{"compound": "the reaction Ni(PF3)4* → Ni(PF3)3* + PF3* on Al-terminated Ni2Al3(10-11)", "method": "r²SCAN+rVV10//rev-vdW-DF2", "remark": "the same calculation in rev-vdW-DF2 missed its lab check; only an estimate, as no saddle converged", "activation energy (Ea) relative to the adsorbed reactant state [eV]": 0.97, "Ea,app (from the gas-phase reactant) [eV]": 0.40}
{"compound": "the reaction SiH3N(CH3)2* → SiH2N(CH3)2* + H* on Si-terminated NiSi2(111) precovered with 5.2 CH2CHCH2 per nm²", "system": "1.15 nm² cell", "method": "optB88-vdW//rev-vdW-DF2", "remark": "the same calculation in rev-vdW-DF2 missed its lab check on clean surfaces' barriers; the surface itself rearranges; the layer has a lower arrangement that the search missed; the search may have missed a lower arrangement of the layer; the barrier may be too low, as DFT didn't follow the whole path", "activation energy (Ea) relative to the adsorbed reactant state [eV]": 2.09}